Simulation summary

hybrid DFT (HSE06) gives ordered In₀.₅Ga₀.₅AlTe₃ (space group P1, no. 1) a magnetic moment of 0.0 μB per atom.
r2SCAN+U gives Ca₈Ti₇H₄O₂₀ (space group P1, no. 1) a magnetic moment of 0.0 μB per atom.
r2SCAN+U predicts that the magnesium titanium oxide Mg₄TiO₅ (space group C2/m, no. 12) has a magnetic moment of 0.0 μB per atom.
r2SCAN+rVV10 predicts that the potassium gallium chloride KGa₃Cl₈ (space group P2/c, no. 13) has a magnetic moment of 0.0 μB per atom.
DFT (r2SCAN) predicts that La₄IrCu₂Si₃HI (space group R3m, no. 160) has a magnetic moment of 0.0 μB per atom.
DFT (r2SCAN) predicts that the tantalum platinum carbide Ta₈Pt₂C₇ (space group P3̄m1, no. 164) has a magnetic moment of 0.0 μB per atom.
r2SCAN+rVV10 gives Nb2WO8 (space group P21/m) a magnetic moment of 0.0 μB per atom.
DFT (r2SCAN) predicts that the samarium ruthenium germanide SmRuGe (space group I4/mmm, no. 139) (remark: 4f moments left out) has a magnetic moment of 0.0 μB per atom.
DFT (r2SCAN) gives CsNa₂SrPt₆B₂ (space group P6/mmm, no. 191) a magnetic moment of 0.0 μB per atom.
r2SCAN+U predicts that the lithium vanadium oxide Li₃VO₄ (space group I4̄3m, no. 217) has a magnetic moment of 0.0 μB per atom.
DFT (r2SCAN) gives the Ti-Pd compound TiPd (space group Pnma, no. 62) a magnetic moment of 0.0 μB per atom.
r2SCAN+U predicts that the scandium tungsten oxide Sc₂WO₆ (space group Pbcn, no. 60) has a magnetic moment of 0.0 μB per atom.